Simulation summary

PBEsol run on GeHf₂O₈Si (P2/m, No. 10) finished: mean electron mass = 0.44 electron masses
PET-OMAD-S (machine-learned potential) run on BaCuF₄ (Cmc2₁, No. 36), -2% uniaxial strain along [001] finished: energy relative to the unstrained cell = 1.077 meV/atom, uniaxial stress, positive in tension = -1.258 GPa
PBE+D3 run on nitratine (NNaO₃) (R3̄c, No. 167), -1% biaxial strain in the (0001) plane finished: lowest optical phonon at the zone centre (negative if imaginary) = 49.57 cm⁻¹
GFN1-xTB (tight binding) run on ordered WS₀.₇₅Se₁.₂₅ (Cm, No. 8) finished: volume = 18.0 Å³ per atom
RPBE run on BaO₆SrTi₂ (P4/mmm, No. 123), +2.4% uniaxial strain along [100] finished: volume = 13.1 Å³ per atom
TPSS run on Fe₂Sc₃Si₃ (Cmcm, No. 63), +3.38% shear strain between [100] and [010] finished: density of states within about 0.4 eV of the Fermi level = 0.603 states/eV per atom
PBE run on PbGa2Te4 (I-4m2) finished: energy of formation = -0.09 eV per atom
rev-vdW-DF2 run on BiGaGeS₄ (R3m, No. 160) finished: density = 5.208 g/cm³, mean distance to the nearest neighbour = 2.563 Å, lattice constant a = 3.769 Å, lattice constant c = 37.28 Å, mean distance from the Ga site to its 6 nearest neighbours = 2.558 Å